First-principles data

Task: estimate the LAK with a full core hole on r2SCAN geometries result for an O atom (neighbours Ga at 1.84 Å (which has 4 O), Zn at 2.02 Å (4 O), In at 2.03 Å (4 O); 3.01 Å from the defect) at an O vacancy (charge 0; the missing O was bonded to 1 In and 2 Zn; nearest metals Zn at 1.7 Å, Zn at 1.7 Å, In at 2.5 Å, Ga at 3.6 Å and Zn at 3.6 Å) in a-InGaZnO$_4$ (cooling rate 270 K/ps) (1 eV broadening, energies calibrated against the measured ZnO peak) (remark: such values missed their lab check; a learned potential made the glass).
Answer: onset of the O K-edge absorption (where the cross-section reaches 0.25 Mb) 530.82 eV, centroid of the O K-edge absorption (over 528 to 548 eV) 538.61 eV, peak energy of the O K-edge absorption (1st of 5 peaks) 531.3 eV, peak energy of the O K-edge absorption (2nd of 5 peaks) 534.7 eV, peak energy of the O K-edge absorption (3rd of 5 peaks) 539.2 eV and peak energy of the O K-edge absorption (4th of 5 peaks) 543.8 eV